According to r2SCAN, titanium disilicide (TiSi2) in Fddd (C54-type structure, setting with b < a < c, [100] tensile loading, remaining stresses relaxed to zero) has a length of the most stretched Ti–Si bond at 10% tensile strain of 3.095 angstrom, a length of the most stretched Ti–Si bond at 11.2% tensile strain of 3.160 angstrom, a length of the most stretched Ti–Si bond at 11.6% tensile strain of 3.181 angstrom, a length of the most stretched Ti–Si bond at 11.9% tensile strain of 3.203 angstrom, a length of the most stretched Ti–Si bond at 12.2% tensile strain of 3.226 angstrom and a length of the most stretched Ti–Si bond at 12.5% tensile strain of 3.279 angstrom.
At the ωB97M-V//ωB97X-D3(BJ) level, the breakup of the free negative ion HfCl4(CO)⁻ into HfCl3(CO)⁻ and Cl fragments (remark: not checked against measurements) shows an energy change on dissociation at 0 K of 4.43 eV.
According to B2GP-PLYP-D3(BJ)//ωB97X-D3(BJ), the gas-phase dissociative electron attachment e⁻ + AcOnBu → CH3CH2CH2CH2OCO⁻ + CH3 (parent molecule: butyl acetate) (remark: not checked against measurements) has a thermochemical threshold at 0 K of 2.63 eV.
At the RPBE//rev-vdW-DF2 level, the O3/Ir(111) adsorption system (remark: the same calculation in rev-vdW-DF2 missed its lab check on binding energies; some starts fell apart, so it may be short-lived) shows an adsorption free energy in the harmonic approximation at 200 °C and 10 Pa of -0.53 eV, an adsorption free energy in the harmonic approximation at 300 °C and 10 Pa of -0.28 eV and an adsorption free energy in the harmonic approximation at 400 °C and 10 Pa of -0.04 eV.
According to PBEsol, the asymmetric 43.2° grain boundary (5 -8 4)/(-10 -2 1) (Σ35) in L12 Zr3Al (remark: not checked against measurements) has a grain-boundary energy γGB of 1.06 J/m².
According to transition-state theory on rev-vdW-DF2//r²SCAN+rVV10, bis(tert-butylimido)bis(dimethylamido)molybdenum adsorbed on a full inhibitor layer of trimethoxy(propyl)silane (bound by Si(nPr)(OMe)3 → SiC5H13O2* + CH2O* + ½ H2; 2.0 per nm²) on clean molybdenum (110) surface (surface cell area 1.54 nm²) (remark: not checked against measurements; with estimated vibrations) has a log10 k_des (k_des in s⁻¹) for desorption of the intact molecule at 150 °C of 11.9.
According to PBE0-D3(BJ), the gas-phase reaction BiH2 → BiH + H (remark: not checked against measurements; spin-orbit coupling is treated only roughly) has a bond dissociation enthalpy (BDE) at 298 K of 199.9 kJ mol⁻¹ and an entropy of reaction, ΔS_rxn (T = 298 K, P = 1 bar) of 87 J/(mol K).
At the r²SCAN-D4//ωB97X-D3(BJ) level, the gas-phase dissociative ionization e⁻ + SnH2(py) → SnH(py) + H⁺ + 2 e⁻ (py: pyridine) (remark: not checked against measurements) shows a thermochemical threshold at 0 K of 16.16 eV.
According to r²SCAN + spin-orbit coupling + Boltzmann transport with a constant mean free path, La3Cu4P4O2 in I4/mmm (geometry optimized at the r²SCAN level) (remark: not checked against measurements) has a transverse orbital magnetoresistance ratio averaged over three axes for field times mean free path of 100 T nm of 1.1 %, a transverse orbital magnetoresistance ratio averaged over three axes for field times mean free path of 1000 T nm of 45 %, a longitudinal orbital MR ratio [ρ(B) − ρ(0)]/ρ(0) at Bℓ = 100 T nm, three-axis mean of 0.38 % and a longitudinal orbital MR ratio [ρ(B) − ρ(0)]/ρ(0) at Bℓ = 1000 T nm, three-axis mean of 6.7 %.
At the transition-state theory on r²SCAN+rVV10 level, the reaction O-H* + Ti(NMe2)4 → O-Ti(NMe2)3* + HNMe2 (Ti(NMe2)4 = tetrakis(dimethylamido)titanium) at a full inhibitor layer of bis(dimethylamino)dimethylsilane (bound by SiMe2(NMe2)2 + H* → SiC4H12N* + C2H7N; 2.0 per nm²), less one molecule per cell, on a-TiO2 slab with 4.1 surface OH per nm² (in-plane cell area 1.46 nm², pressure of the gas 10 Pa) (remark: not checked against measurements; an unconfirmed saddle; one patch of a glass that a learned potential made; with estimated vibrations) shows a lg(r_net / s⁻¹) per site, competing pathways excluded, T = 150 °C of -0.1, a lg(r_net / s⁻¹) per site, competing pathways excluded, T = 250 °C of -1.5 and a lg(r_net / s⁻¹) per site, competing pathways excluded, T = 350 °C of -2.4.
At the ωB97M-V//ωB97X-D3(BJ) level, the gas-phase dissociation InH3(AsH3)⁻ → InH2(AsH3)⁻ + H (remark: not checked against measurements) shows an energy change on dissociation at 0 K of 2.06 eV.
According to r²SCAN with semicore states, an O atom (bonded to 4 In at 2.11 to 2.46 Å) in a-InGaZnO (In:Ga:Zn = 2:1:2) (undefected host, quenched structure no. 2) (remark: such values missed their lab check; a learned potential made the glass) has a ¹⁷O quadrupolar coupling constant C_Q of -2.45 MHz.
At the transition-state theory on optB88-vdW//r²SCAN+rVV10 level, the reaction O-H* + SiCl4 → O-SiCl3* + HCl on SiOCH model surface of methylated a-SiO2 (2.8 Si-CH3/nm², 1.4 OH/nm²) (in-plane cell area 1.45 nm², pressure of the gas 10 Pa) (remark: r2SCAN+rVV10 missed its lab check on sticking probabilities; one patch of a glass that a learned potential made; the slab may have a lower form) shows an activation energy for reaction out of the adsorbed state from the Arrhenius equation at 250 °C of 0.99 eV, a log10 of the surface reaction rate constant relative to the adsorbed state, k in s⁻¹, T = 250 °C of 1.8, a log10 of the reverse rate constant in s⁻¹ at 250 °C of -2.5 and a log10 of the reaction probability per impingement at T = 250 °C of -9.0.
At the HSE06//r²SCAN+rVV10 level, β-Si3N4(0001) with 6.0 F and 6.0 NH per nm² (remark: this level lies at the slab's back; a thin slab's edges, which may be those of its other face) shows an E_CBM (vs. vacuum) of -1.87 eV.
At the PBEsol level, W on Ru's site next to a vacancy of Ru in hcp Ru in P63/mmc (in the lowest form on its migration path) (remark: a rival form or path lies close; this method missed its lab check) shows a trace of the relaxation volume tensor of -1.9 Å^3.
According to r²SCAN-D4/SMD//B3LYP-D4, the aqueous cleavage of the Si-Ge bond of SiH2(GeH3)-GeH3 (a cluster model of SiGe) by NH3 (3 further explicit waters, etchant at 1 mol/L, direct path with no adduct) (remark: this method missed its lab check) has a relative Gibbs energy of the pre-reactive complex (25 °C, separated reactants as zero) of 28.4 kJ mol⁻¹, an intermediate free energy referenced to the free reactants (bond broken, entering group bonded to the centre, 25 °C) of 111.4 kJ mol⁻¹, a Gibbs free energy change from the isolated reactants to the second transition state (hydrogen transfer) at 25 °C of 117.0 kJ mol⁻¹ and a ΔG of the product complex vs. separated reactants (25 °C) of 0.8 kJ mol⁻¹.